| crystal | symmetry | functional | remark | direction-averaged hole mass m_h (harmonic mean) [m_e] |
|---|---|---|---|---|
| rhombohedral magnesium zinc tin oxide (MgZnSn₂O₆) | R3, No. 146 | PBE+D3 | - | 2.185 |
| monoclinic potassium tantalum niobium oxide (K₃TaNb₂O₉) | Cm, No. 8 | DFT (PBE) | doubtful | 1.506 |
| hexagonal ordered W₀.₅Mo₀.₅Se₂ | P6̄m2, No. 187 | GLLB-SC | - | 0.925 |
| La2Ti2O7 | Cmc21 | DFT (PBEsol) | doubtful | 3.884 |